Computed values

1. monoclinic zirconia, (F_O–Sr_Zr) defect complex, 0 charge state, spin-1/2, at the O site with 3 Zr neighbors at an average distance of 2.09 Å, near-C1 symmetry: PBEsol on HSE06 geometries (remark: this charge is never the stable one) total net spin on fluorine atoms 0.00 electrons, total net spin on oxygen atoms 1.00 electrons, total net spin on strontium atoms 0.02 electrons, total net spin on zirconium atoms -0.02 electrons